Formula & Symmetry & Case & Theory & Remark & Result \\
\hline
a-SiO$_{2}$ (4.1 OH/nm²) & - & surface O atom (bonded to Si, and to Al of the adsorbate; 0.4 Å below the adsorbate-free surface's top heavy atom) beside reacted Al(NMe2)3 (turned into C6H20AlN3 (with H2 from the slab, on O)), coverage 0.69 per nm² & r2SCAN on r2SCAN+rVV10 geometries & one small patch, and a learned potential made the glass; the surface is metastable, as it has a lower form; other products may be lower & Bader charge of O (ground state) -1.62 e; Bader charge of O (with the core hole, counting its charge) -0.88 e \\
ordered Hf$_{0.5}$Zr$_{0.5}$O$_{2}$ & Pc, No. 7 & fluorine–aluminum defect pair (F$_{O}$–Al$_{Hf}$), polar orthorhombic phase, Hf and Zr in alternate (001) planes, charge 0, on the O site with 2 Hf at 2.04 to 2.13 Å and 1 Zr at 2.17 Å & r2SCAN meta-GGA & - & Bader charge of O (one atom 2.0 Å from the defect's centre) -1.40 e; Bader charge of O (one atom 2.2 Å from the defect's centre) -1.41 e; Bader charge of O (one atom 2.3 Å from the defect's centre) -1.42 e; Bader charge of O (one atom 2.5 Å from the defect's centre) -1.43 e; Bader charge of O (one atom 2.7 Å from the defect's centre) -1.27 e; Bader charge of O (one atom 2.9 Å from the defect's centre, the lower in value of 2 sorts there) -1.40 e \\